DFT-r2SCAN gives SrPd$_2$Sn$_2$ (#139) a bare Drude plasma energy of 5.47 eV, a smallest principal Drude plasma energy ħω_p of 5.40 eV, a lowest bulk plasmon energy of 11.75 eV, a plasmonic quality factor −ε$_1$/ε$_2$ at 633 nm of 0.77, an α$_s$ (opaque sample) of 39 % and a visible light transmission (VLT) through a 10 nm film of 51 %.
DFT-r2SCAN predicts that Sc$_4$PdPt$_3$ (#123) has a bare Drude plasma energy of 6.48 eV, a lowest bulk plasmon energy of 11.91 eV, a plasmonic quality factor −ε$_1$/ε$_2$ at 633 nm of 0.87, an α$_s$ (opaque sample) of 35 %, a visible light transmission (VLT) through a 10 nm film of 55 % and a spectral width of the hyperbolic regime of 0.00 eV.
DFT-r2SCAN gives ScMo$_4$ (#87) a bare Drude plasma energy of 5.18 eV, a smallest principal Drude plasma energy ħω_p of 4.94 eV, a lowest bulk plasmon energy of 10.94 eV, a plasmonic quality factor −ε$_1$/ε$_2$ at 633 nm of 0.06, an α$_s$ (opaque sample) of 36 % and a visible light transmission (VLT) through a 10 nm film of 15 %.
DFT-r2SCAN predicts that CoNiRh2 (P4/mmm) has a bare Drude plasma energy of 6.98 eV, a plasmonic quality factor −ε$_1$/ε$_2$ at 633 nm of 0.47, an α$_s$ (opaque sample) of 27 %, a visible light transmission (VLT) through a 10 nm film of 14 %, a spectral width of the hyperbolic regime of 0.00 eV and an average interband ε₂ between 800 and 2500 nm of 46.
DFT-r2SCAN predicts that Hf$_3$MoZn$_2$ (#65) has a bare Drude plasma energy of 2.77 eV, a smallest principal Drude plasma energy ħω_p of 2.28 eV, a lowest bulk plasmon energy of 14.83 eV, an α$_s$ (opaque sample) of 46 %, a visible light transmission (VLT) through a 10 nm film of 22 % and a spectral width of the hyperbolic regime of 0.00 eV.
DFT-r2SCAN gives MgIrZn2 (Fm-3m) a bare Drude plasma energy of 7.27 eV, a lowest bulk plasmon energy of 12.83 eV, a plasmonic quality factor −ε$_1$/ε$_2$ at 633 nm of 0.54, an α$_s$ (opaque sample) of 31 %, a visible light transmission (VLT) through a 10 nm film of 33 % and an average interband ε₂ between 800 and 2500 nm of 20.
DFT-r2SCAN predicts that LaMgCu2Zn2 (P-3m1) has a bare Drude plasma energy of 4.61 eV, a smallest principal Drude plasma energy ħω_p of 3.07 eV, a lowest bulk plasmon energy of 11.63 eV, a plasmonic quality factor −ε$_1$/ε$_2$ at 633 nm of 0.59, an α$_s$ (opaque sample) of 33 % and a visible light transmission (VLT) through a 10 nm film of 33 %.
DFT-r2SCAN gives Ir$_2$CuGa$_2$ (#127) a bare Drude plasma energy of 4.46 eV, a smallest principal Drude plasma energy ħω_p of 4.18 eV, a lowest bulk plasmon energy of 19.30 eV, a plasmonic quality factor −ε$_1$/ε$_2$ at 633 nm of 0.16, an α$_s$ (opaque sample) of 42 % and a visible light transmission (VLT) through a 10 nm film of 28 %.
DFT-r2SCAN gives Zr2TaFe (P4mm) a bare Drude plasma energy of 3.68 eV, a smallest principal Drude plasma energy ħω_p of 3.10 eV, a lowest bulk plasmon energy of 17.97 eV, a plasmonic quality factor −ε$_1$/ε$_2$ at 633 nm of 0.19, an α$_s$ (opaque sample) of 36 % and a visible light transmission (VLT) through a 10 nm film of 19 %.
DFT-r2SCAN predicts that WNiP$_8$ (#163) has a bare Drude plasma energy of 1.77 eV, a smallest principal Drude plasma energy ħω_p of 1.61 eV, an α$_s$ (opaque sample) of 47 %, a visible light transmission (VLT) through a 10 nm film of 20 %, a spectral width of the hyperbolic regime of 0.00 eV and an average interband ε₂ between 800 and 2500 nm of 28.
DFT-r2SCAN gives Ti$_4$Mn$_3$Al (#123) a bare Drude plasma energy of 3.17 eV, a smallest principal Drude plasma energy ħω_p of 2.23 eV, a lowest bulk plasmon energy of 16.23 eV, an α$_s$ (opaque sample) of 43 %, a visible light transmission (VLT) through a 10 nm film of 16 % and a spectral width of the hyperbolic regime of 0.00 eV.
DFT-r2SCAN predicts that YAu3 (Fm-3m) has a bare Drude plasma energy of 6.44 eV, a lowest bulk plasmon energy of 2.93 eV, a spectral width of the transmission window above the plasmon of 0.00 eV, a plasmonic quality factor −ε$_1$/ε$_2$ at 633 nm of 2.6, an α$_s$ (opaque sample) of 24 % and a visible light transmission (VLT) through a 10 nm film of 52 %.
DFT-r2SCAN predicts that CuAu2Zn (P4/mmm) has a bare Drude plasma energy of 9.00 eV, a plasmonic quality factor −ε$_1$/ε$_2$ at 633 nm of 5.2, an α$_s$ (opaque sample) of 16 %, a visible light transmission (VLT) through a 10 nm film of 52 %, a spectral width of the hyperbolic regime of 0.00 eV and an average interband ε₂ between 800 and 2500 nm of 13.
DFT-r2SCAN predicts that Mg$_2$Pd$_6$B (#225) has a bare Drude plasma energy of 4.49 eV, a lowest bulk plasmon energy of 13.27 eV, a plasmonic quality factor −ε$_1$/ε$_2$ at 633 nm of 0.35, an α$_s$ (opaque sample) of 37 %, a visible light transmission (VLT) through a 10 nm film of 22 % and an average interband ε₂ between 800 and 2500 nm of 31.
DFT-r2SCAN gives Pd$_6$Ag$_2$P (#225) a bare Drude plasma energy of 4.19 eV, a plasmonic quality factor −ε$_1$/ε$_2$ at 633 nm of 0.51, an α$_s$ (opaque sample) of 41 %, a visible light transmission (VLT) through a 10 nm film of 38 % and an average interband ε₂ between 800 and 2500 nm of 40.
DFT-r2SCAN gives Ti$_2$Ni$_9$Cu (#123) a bare Drude plasma energy of 3.09 eV, a smallest principal Drude plasma energy ħω_p of 2.20 eV, a lowest bulk plasmon energy of 12.04 eV, a plasmonic quality factor −ε$_1$/ε$_2$ at 633 nm of 0.25, an α$_s$ (opaque sample) of 35 % and a visible light transmission (VLT) through a 10 nm film of 13 %.